Computed values

When Mo(110) slab with adsorbed atomic F is calculated with detailed balance with unit sticking on optB88-vdW//rev-vdW-DF2 (remark: the same calculation in rev-vdW-DF2 missed its lab check on binding energies), the log10 of the desorption rate constant in s⁻¹ (200 °C) is -40.1, the log10 of the desorption rate constant in s⁻¹ (300 °C) is -30.6 and the log10 of the desorption rate constant in s⁻¹ (400 °C) is -23.9.

When CF2O* on Cu(111) is calculated with detailed balance with unit sticking on r²SCAN+rVV10//rev-vdW-DF2 (remark: the same calculation in rev-vdW-DF2 missed its lab check on binding energies), the log10 of the desorption rate constant in s⁻¹ (200 °C) is 12.7, the log10 of the desorption rate constant in s⁻¹ (300 °C) is 12.9 and the log10 of the desorption rate constant in s⁻¹ (400 °C) is 13.1.

We ran detailed balance with unit sticking on optB88-vdW//rev-vdW-DF2 on SiI3N(CH3)2 on Si-terminated tetragonal MoSi2(112) (remark: the same calculation in rev-vdW-DF2 missed its lab check on binding energies) and found that its log10 of the desorption rate constant in s⁻¹ (200 °C) is 6.4, its log10 of the desorption rate constant in s⁻¹ (300 °C) is 8.6 and its log10 of the desorption rate constant in s⁻¹ (400 °C) is 10.1.

When MeCpH adsorbed on Rh(211) (MeCpH: 1-methylcyclopentadiene) is calculated with detailed balance with unit sticking on rev-vdW-DF2 (remark: this method missed its lab check on binding energies), the log10 of the desorption rate constant in s⁻¹ (200 °C) is -11.8, the log10 of the desorption rate constant in s⁻¹ (300 °C) is -6.5 and the log10 of the desorption rate constant in s⁻¹ (400 °C) is -2.9.